We ran HSE06 on iodine at the tellurium position in trigonal ordered CdSe0.5Te0.5 (P3m1, #156) (1/9 substitution) (remark: doubtful: it includes the strain energy of another functional's geometry) and found that its substitutional energy is 0.76 eV.

When tellurium at the chlorine position in hexagonal SrHOCl (P63mc, #186) (1/8 substitution) is calculated with PBEsol, the substitutional energy is 3.92 eV.

We ran HSE06 on gallium at the aluminum position in delafossite CuAlO2 (R-3m, #166) (1/7 substitution) (remark: doubtful: it includes the strain energy of another functional's geometry) and found that its substitutional energy is 3.18 eV.

When sulfur at the oxygen position (next to 2 Ir and 1 Mg) in orthorhombic MgIrO4 (Pnc2, #30) (1/16 substitution) is calculated with vdW-DF2 (remark: doubtful: it includes the strain energy of another functional's geometry), the substitutional energy is 2.17 eV.